DFT results

compound  space group  method  result
ordered BaAu2In0.5Al1.5  P-4m2, No. 115  r2SCAN meta-GGA  electrons per atom (filled shells, In 5p) 2.4; band centre from the Fermi level (filled shells, In 5p) -2.81 eV; electrons per atom (filled shells, Al 3p) 2.4; band centre from the Fermi level (filled shells, Al 3p) -2.86 eV
K3IrF7  Cm  r2SCAN meta-GGA  electrons per atom (filled shells, K 3p) 6.0; band centre from the valence band top (filled shells, K 3p) -11.96 eV; electrons per atom (filled shells, Ir 5d) 6.4; band centre from the valence band top (filled shells, Ir 5d) -3.23 eV; electrons per atom (filled shells, F 2p) 5.6; band centre from the valence band top (filled shells, F 2p) -4.03 eV
Tl3LaNp2Te6  C2/m  r2SCAN+rVV10  electrons per atom (filled shells, Np 6d) 2.0; electrons per atom (filled shells, Np 5f) 4.2; band centre from the valence band top (filled shells, Np 5f) -0.84 eV; electrons per atom (filled shells, Te 5s) 1.7; band centre from the valence band top (filled shells, Te 5s) -10.77 eV; electrons per atom (filled shells, Te 5p) 4.4
RbFeIrAs2  I-4m2  r2SCAN meta-GGA  electrons per atom (filled shells, As 4s) 1.7; band centre from the Fermi level (filled shells, As 4s) -11.57 eV; electrons per atom (filled shells, As 4p) 3.8; band centre from the Fermi level (filled shells, As 4p) -3.79 eV
gamma-Au5Zn8  I-43m  r2SCAN meta-GGA  electrons per atom (filled shells, Au 5d) 9.8; band centre from the Fermi level (filled shells, Au 5d) -5.28 eV; electrons per atom (filled shells, Zn 3d) 10; band centre from the Fermi level (filled shells, Zn 3d) -7.87 eV
BaCoCr2O8  C2/m  r2SCAN+U  electrons per atom (filled shells, O 2p) 4.8; band centre from the valence band top (filled shells, O 2p) -3.08 eV
La6PtAs2Se3  C2/m, No. 12  r2SCAN+rVV10  electrons per atom (filled shells, La 5d) 2.0; band centre from the Fermi level (filled shells, La 5d) -2.87 eV; electrons per atom (filled shells, La 4f) 0.2; band centre from the Fermi level (filled shells, La 4f) -2.53 eV; electrons per atom (filled shells, Pt 5d) 8.9; band centre from the Fermi level (filled shells, Pt 5d) -3.58 eV
Cu2Mn3Sn(PO4)6  P1, No. 1  r2SCAN+U  electrons per atom (filled shells, Cu 3d) 9.2; band centre from the valence band top (filled shells, Cu 3d) -4.42 eV; electrons per atom (filled shells, Mn 3d) 4.8; band centre from the valence band top (filled shells, Mn 3d) -4.34 eV; electrons per atom (filled shells, Sn 5s) 0.6; band centre from the valence band top (filled shells, Sn 5s) -9.47 eV
TlCuScS3  P2_1/m, No. 11  r2SCAN meta-GGA  electrons per atom (filled shells, Tl 6s) 1.9; band centre from the Fermi level (filled shells, Tl 6s) -4.09 eV; electrons per atom (filled shells, Tl 6p) 0.9; electrons per atom (filled shells, Cu 3d) 9.5; band centre from the Fermi level (filled shells, Cu 3d) -2.63 eV; electrons per atom (filled shells, Sc 3d) 1.6
NbCuGeSi  P4/nmm, No. 129  r2SCAN meta-GGA  electrons per atom (filled shells, Nb 4d) 4.6; band centre from the Fermi level (filled shells, Nb 4d) -2.94 eV; electrons per atom (filled shells, Cu 3d) 9.7; band centre from the Fermi level (filled shells, Cu 3d) -4.18 eV; electrons per atom (filled shells, Ge 4s) 1.3; band centre from the Fermi level (filled shells, Ge 4s) -9.56 eV
ZnPdP2O7  Imma, No. 74  r2SCAN meta-GGA  electrons per atom (filled shells, O 2p) 4.9; band centre from the valence band top (filled shells, O 2p) -5.32 eV
ZnSn2F6  P21/c  r2SCAN meta-GGA  electrons per atom (filled shells, Zn 3d) 10; band centre from the valence band top (filled shells, Zn 3d) -4.00 eV; electrons per atom (filled shells, Sn 5s) 1.7; band centre from the valence band top (filled shells, Sn 5s) -2.76 eV; electrons per atom (filled shells, Sn 5p) 0.8; band centre from the valence band top (filled shells, Sn 5p) -2.81 eV
Ag3IrBr8  R-3m, No. 166  r2SCAN+rVV10  electrons per atom (filled shells, Ag 4d) 9.8; band centre from the Fermi level (filled shells, Ag 4d) -2.92 eV; electrons per atom (filled shells, Ir 5d) 7.5; band centre from the Fermi level (filled shells, Ir 5d) -2.94 eV; electrons per atom (filled shells, Br 4p) 5.3; band centre from the Fermi level (filled shells, Br 4p) -2.83 eV
Rb2KAlAs2  Ibam  r2SCAN+rVV10  electrons per atom (filled shells, Rb 4p) 6.0; band centre from the valence band top (filled shells, Rb 4p) -12.21 eV; electrons per atom (filled shells, K 3p) 6.0; band centre from the valence band top (filled shells, K 3p) -14.78 eV; electrons per atom (filled shells, Al 3p) 1.9; electrons per atom (filled shells, As 4s) 1.6
TlAgZrCl6  P-31c, No. 163  r2SCAN+rVV10  electrons per atom (filled shells, Cl 3p) 5.4; band centre from the valence band top (filled shells, Cl 3p) -2.76 eV
MgZr6Rh5  Immm, No. 71  r2SCAN meta-GGA  electrons per atom (filled shells, Zr 4d) 3.0; band centre from the Fermi level (filled shells, Zr 4d) -2.55 eV; electrons per atom (filled shells, Rh 4d) 8.3; band centre from the Fermi level (filled shells, Rh 4d) -3.09 eV
Ag4Sb3Te8  C2/m, No. 12  r2SCAN+rVV10  electrons per atom (filled shells, Ag 4d) 9.8; band centre from the Fermi level (filled shells, Ag 4d) -4.38 eV; electrons per atom (filled shells, Sb 5s) 1.9; band centre from the Fermi level (filled shells, Sb 5s) -9.19 eV; electrons per atom (filled shells, Sb 5p) 2.8; electrons per atom (filled shells, Te 5s) 1.9
GeP4  P2_1/c, No. 14  r2SCAN meta-GGA  electrons per atom (filled shells, Ge 4s) 1.8; band centre from the Fermi level (filled shells, Ge 4s) -7.73 eV; electrons per atom (filled shells, Ge 4p) 2.1; band centre from the Fermi level (filled shells, Ge 4p) -5.05 eV; electrons per atom (filled shells, P 3p) 3.4; band centre from the Fermi level (filled shells, P 3p) -5.30 eV
CrAg7  Fm-3m  r2SCAN meta-GGA  electrons per atom (filled shells, Cr 3d) 5.0; band centre from the Fermi level (filled shells, Cr 3d) -1.59 eV; electrons per atom (filled shells, Ag 4d) 9.9; band centre from the Fermi level (filled shells, Ag 4d) -4.86 eV
K2U3O8(TeO3)2  P-1, No. 2  r2SCAN meta-GGA  electrons per atom (filled shells, K 3p) 6.0; band centre from the valence band top (filled shells, K 3p) -11.37 eV; electrons per atom (filled shells, U 6d) 1.7; band centre from the valence band top (filled shells, U 6d) -3.38 eV; electrons per atom (filled shells, U 5f) 2.5; band centre from the valence band top (filled shells, U 5f) -1.88 eV
BaPd6In4  P-6m2, No. 187  r2SCAN meta-GGA  electrons per atom (filled shells, In 5p) 2.0; band centre from the Fermi level (filled shells, In 5p) -3.05 eV
HfPdAuIn  F-43m, No. 216  r2SCAN meta-GGA  electrons per atom (filled shells, Hf 5d) 3.0; band centre from the Fermi level (filled shells, Hf 5d) -2.91 eV; electrons per atom (filled shells, Pd 4d) 9.3; band centre from the Fermi level (filled shells, Pd 4d) -3.38 eV; electrons per atom (filled shells, Au 5d) 9.5; band centre from the Fermi level (filled shells, Au 5d) -5.58 eV
Cs2KAmCl6  Fm-3m  r2SCAN+rVV10  electrons per atom (filled shells, Cs 5p) 6.0; band centre from the valence band top (filled shells, Cs 5p) -7.89 eV; electrons per atom (filled shells, K 3p) 6.0; band centre from the valence band top (filled shells, K 3p) -12.31 eV; electrons per atom (filled shells, Am 6d) 1.9; electrons per atom (filled shells, Am 5f) 6.3
Ba3RuN3  P6_3/m, No. 176  r2SCAN meta-GGA  electrons per atom (filled shells, Ba 5p) 6.0; band centre from the Fermi level (filled shells, Ba 5p) -13.82 eV; electrons per atom (filled shells, Ru 4d) 6.3; band centre from the Fermi level (filled shells, Ru 4d) -4.18 eV; electrons per atom (filled shells, N 2p) 4.3; band centre from the Fermi level (filled shells, N 2p) -3.60 eV
Ni4SnAs3  Imm2  r2SCAN meta-GGA  electrons per atom (filled shells, As 4s) 1.7; band centre from the Fermi level (filled shells, As 4s) -11.78 eV; electrons per atom (filled shells, As 4p) 3.7; band centre from the Fermi level (filled shells, As 4p) -4.34 eV
Ba2GaHP4O14  P-1, No. 2  r2SCAN meta-GGA  electrons per atom (filled shells, H 1s) 0.4; band centre from the valence band top (filled shells, H 1s) -7.93 eV; electrons per atom (filled shells, P 3p) 1.1; band centre from the valence band top (filled shells, P 3p) -5.17 eV; electrons per atom (filled shells, O 2p) 5.1; band centre from the valence band top (filled shells, O 2p) -2.63 eV
SrCuAu  P-6m2, No. 187  r2SCAN meta-GGA  electrons per atom (filled shells, Cu 3d) 9.9; band centre from the Fermi level (filled shells, Cu 3d) -2.65 eV; electrons per atom (filled shells, Au 5d) 9.8; band centre from the Fermi level (filled shells, Au 5d) -4.92 eV
Cs2HfMo3O12  C2/c, No. 15  r2SCAN meta-GGA  electrons per atom (filled shells, Cs 5p) 6.0; band centre from the valence band top (filled shells, Cs 5p) -5.42 eV; electrons per atom (filled shells, Hf 5d) 1.6; band centre from the valence band top (filled shells, Hf 5d) -3.02 eV; electrons per atom (filled shells, Mo 4d) 3.4; band centre from the valence band top (filled shells, Mo 4d) -3.36 eV
CaRh3Sn2  P6/mmm, No. 191  r2SCAN meta-GGA  electrons per atom (filled shells, Rh 4d) 8.6; band centre from the Fermi level (filled shells, Rh 4d) -2.12 eV; electrons per atom (filled shells, Sn 5s) 1.4; band centre from the Fermi level (filled shells, Sn 5s) -8.10 eV; electrons per atom (filled shells, Sn 5p) 2.7; band centre from the Fermi level (filled shells, Sn 5p) -3.47 eV
C15H17FeI2N2O3  P-1, No. 2  r2SCAN+rVV10  electrons per atom (filled shells, N 2p) 3.5; band centre from the valence band top (filled shells, N 2p) -5.28 eV; electrons per atom (filled shells, H 1s) 0.7; band centre from the valence band top (filled shells, H 1s) -6.06 eV; electrons per atom (filled shells, Fe 3d) 5.8; band centre from the valence band top (filled shells, Fe 3d) -4.11 eV
La4Pt3Cu  Pmm2, No. 25  r2SCAN meta-GGA  electrons per atom (filled shells, La 5d) 2.1; band centre from the Fermi level (filled shells, La 5d) -2.46 eV; electrons per atom (filled shells, La 4f) 0.2; band centre from the Fermi level (filled shells, La 4f) -2.35 eV; electrons per atom (filled shells, Pt 5d) 8.9; band centre from the Fermi level (filled shells, Pt 5d) -3.44 eV
Y4Mg3Ni2  P2/m, No. 10  r2SCAN meta-GGA  electrons per atom (filled shells, Y 4d) 2.4; band centre from the Fermi level (filled shells, Y 4d) -1.57 eV; electrons per atom (filled shells, Ni 3d) 8.9; band centre from the Fermi level (filled shells, Ni 3d) -1.99 eV